Simulation summary

| crystal | symmetry | system | theory | result |
|---|---|---|---|---|
| Ga3AlPAs3 | P3m1 | +1% biaxial strain in the (0001) plane | GFN1-xTB (tight binding) | lowest zone-center optical phonon frequency (negative if imaginary) 43.06 cm⁻¹ |
| SrPbHf2O6 | Imm2 | - | r²SCAN | conduction-band effective mass 0.49 mₑ |